Compound  Space group  Theory  Average volume per atom [Å3/atom]
Sc$_5$CCl$_8$  C2/m  r²SCAN  21.0
VTe4  P4/mcc  r²SCAN+rVV10  29.5
RhCuB  Fdd2  r²SCAN  11.3
Zr$_5$S$_7$  P$\bar{1}$  r²SCAN  20.0